DFT results

According to r²SCAN-D4//ωB97X-D3(BJ), the gas-phase dissociative ionization e⁻ + SiCl(OEt) → Si(OEt)⁺ + Cl + 2 e⁻ (remark: not checked against measurements) has a thermodynamic threshold (T = 0 K) of 10.87 eV.